Calculated properties

an extra Ge atom in silicon-rich hydrogenated amorphous silicon nitride (SiN:H) with 13% H, charge +4, mean over cells' lowest sites / r²SCAN (remark: this method missed its lab check; the glass is a bond-switching model) / nearest-neighbour distance from Ge: 1.83 angstrom